Simulation summary

HSE06 + spin-orbit coupling run on Ag3AsSe4 [I-42m, No. 121], holes finished: highest power factor normalised by the relaxation time at 300 K with a Seebeck coefficient of magnitude no less than 100 microvolts per K = 11 ×10¹⁰ W/(m K² s)
r2SCAN run on ordered Mg0.5Hg0.5S [P3m1, No. 156] finished: absolute value of eQV_zz/h at the mercury nucleus = 15.4 MHz, highest NQR transition frequency for Hg = 7.72 MHz
r2SCAN run on Pu3InTl2O12 [C2, No. 5] finished: computed E_gap = 0.95 eV
r2SCAN run on Al3IrCa2 [P6_3/mmc, No. 194], 193Ir Mössbauer spectrum finished: quadrupole splitting ΔEQ of Ir = -1.77 mm/s, principal EFG component Vzz at the Ir site = -11.5 ×10²¹ V/m², Ir-site field-gradient asymmetry parameter = 0.00
r2SCAN + spin-orbit coupling run on ZnFe2Sc3 [P4/mmm, No. 123] finished: μ_orb of Fe (spins ∥ c) = 0.047 μB, orbital magnetic moment of iron with spins along the a axis = 0.056 μB
r2SCAN run on Al3Au4ScLa2 [P-4m2, No. 115] finished: La-site field-gradient asymmetry parameter = 0.03
r2SCAN run on Sn4AuPd5 [Immm, No. 71], 197Au Mössbauer spectrum finished: quadrupole splitting ΔEQ of Au = -0.67 mm/s, principal EFG component Vzz at the Au site = -6.24 ×10²¹ V/m², Au-site field-gradient asymmetry parameter = 0.33
HSE06 run on NiHg2K2Br8 [C2/m, No. 12] finished: computed E_gap = 2.75 eV
r2SCAN run on α-BBO (BBO), evaluated at temperature T = 300 K finished: grain-interior phonon thermal conductivity parallel to a at 100 nm grain size = 1.4 W/(m K), intragranular κ_lat along the b axis (grain size 100 nm) = 1.4 W/(m K), single-grain lattice thermal conductivity κl (c axis, 100 nm grain) = 1.2 W/(m K)
r2SCAN run on AuCuPd2 [R3m, No. 160], 197Au Mössbauer spectrum finished: quadrupole splitting ΔEQ of Au = 0.34 mm/s, principal EFG component Vzz at the Au site = 3.20 ×10²¹ V/m², Au-site field-gradient asymmetry parameter = 0.00
r2SCAN run on AuLi3Se2 [Ibam, No. 72] finished: principal EFG component Vzz at the Au site = -45.1 ×10²¹ V/m², Au-site field-gradient asymmetry parameter = 0.31, absolute value of eQV_zz/h at the gold nucleus = 597 MHz, highest NQR transition frequency for Au = 303 MHz
r2SCAN run on K2VTe3 [P-1] (remark: The state that began with all its spins parallel has moments of quite other sizes, and lies 27 meV per spin above this order in r2SCAN+rVV10, which is far less than in the model. So its spins don't follow the model, and none of these values can be relied on) finished: mean spins by Hirshfeld partitioning (V) = 0.94 μB